Formula; Space group; Functional; Result
tetragonal MnNiCu2; #123; r²SCAN; "average Bader volume of Mn 10.8 Å^3; average Bader volume of Ni 12.4 Å^3; average Bader volume of Cu 12.2 Å^3"
orthorhombic Ti6FeZn5; #71; r²SCAN; "average Bader volume of Ti 11.6 Å^3; average Bader volume of Fe 19.0 Å^3; average Bader volume of Zn 18.4 Å^3"
tetragonal V2In; #139; r²SCAN; "average Bader volume of V 13.8 Å^3; average Bader volume of In 21.5 Å^3"
monoclinic Mg3MoN4; #12; r²SCAN; "average Bader volume of Mg 5.0 Å^3; average Bader volume of Mo 11.0 Å^3; average Bader volume of N 17.8 Å^3"